- Sr2Zn2O2SeTe [P3m1]: PBEsol elastic Debye temperature 273.2 K
- ZrHfRu2 [P4/mmm]: PBEsol elastic Debye temperature 371.2 K
- monoclinic Ni₂B [C2/m, monoclinic]: PBEsol elastic Debye temperature 569.3 K
- trigonal Mg₂HgZn₃Te₆ [P3m1, trigonal]: PBEsol elastic Debye temperature 184.4 K
- marcasite-type FeSe₂, at 8 gigapascals: r²SCAN elastic Debye temperature 515.1 K; vs experiment: FeSe2 (Pnnm) at ambient pressure: Debye temperature = 366 K (calorimetric, low-temperature limit)
- NiTa [P4/nmm]: PBEsol elastic Debye temperature 343.3 K
- Zn2SnS4 [I-4]: HSE06 elastic Debye temperature 291.8 K
- tetragonal InGa₂AlAs₄ [I4̄, tetragonal]: PBEsol elastic Debye temperature 311.9 K
- monoclinic Ca₂AlIn₃O₈ [Pm, monoclinic]: MACE-MPA-0 (machine-learned potential) elastic Debye temperature 365.4 K
- rhombohedral CsRbK₂ZnP₂ [R3m, rhombohedral]: LDA elastic Debye temperature 158.9 K
- orthorhombic Ga₃GeSe₂ [Immm, orthorhombic]: HSE06 elastic Debye temperature 309.7 K
- orthorhombic Mg₃CdO₄ [Pmmm, orthorhombic]: PBEsol elastic Debye temperature 651.2 K
- rhombohedral RbK₂Cu₃P₂ [R3̄m, rhombohedral]: PBEsol elastic Debye temperature 234.9 K
- orthorhombic PtSi₂ [Pnnm, orthorhombic]: PBEsol elastic Debye temperature 377.8 K
- trigonal KLiZnTe₂ [P3m1, trigonal]: PBEsol elastic Debye temperature 201.8 K
- tetragonal Ti₂ZrNi₄Sb₄ [I4̄2m, tetragonal]: PBEsol elastic Debye temperature 374.3 K
- tetragonal HfTiAu₂ [P4mm, tetragonal]: PBEsol elastic Debye temperature 280.8 K
- rhombohedral AgLi₄NBr₂ [R3̄m, rhombohedral]: HSE06 elastic Debye temperature 269.5 K
- monoclinic Ca₂N₂Cl [C2/c, monoclinic]: r²SCAN elastic Debye temperature 430.4 K
- LiCuSc2Te4 [I-42m]: optB88-vdW elastic Debye temperature 145.9 K
- orthorhombic Sc₃PS₂ [Immm, orthorhombic]: r²SCAN elastic Debye temperature 548.0 K
- monoclinic Sr₃Mg₂As₄ [C2/m, monoclinic]: PET-OMat-S (machine-learned potential) elastic Debye temperature 275.7 K
- Zn2SeTe [P3m1]: GAM elastic Debye temperature 230.2 K
- Ga5PSb4 [Cm]: PET-OMAD-S (machine-learned potential) elastic Debye temperature 257.1 K